{"compound": "Mn3Co20B6", "space_group": "Fm-3m, #225", "method": "r2SCAN", "shear modulus G [GPa]": 107, "tensile modulus [GPa]": 273, "transverse contraction ratio": 0.27, "density ρ [g/cc]": 8.23, "hydrostatic bulk modulus [GPa]": 200, "A^U": 0.07}